When the (11-20) surface plane of GaMgO4Sc [R3m] (slab thickness = 4.9 Å) is calculated with PBEsol, the average nearest-neighbour interatomic distance is 1.930 Å, the slab thickness between the outermost nuclei is 3.522 Å and the minimum distance between any two atoms is 1.856 Å.

When C substituting for N (next to 1 In and 5 Sc) in Sc3InN4 [Cmmm] (6.25% C) is calculated with HSEsol, the calculated largest gap near EF is 1.157 eV and the calculated E_gap (HOMO-LUMO) is 0.000 eV.

Experiment gives bulk CoPt (phase not stated) a band gap of 0 eV (metallic, no gap). We ran PBE on the (110) surface plane of L10 CoPt (slab thickness = 5.7 Å) and found that its calculated E_gap is 0.00 eV.

We ran PBEsol on MoN2V [P-3m1] and found that its mean atomic volume is 9.1 Å³ per atom.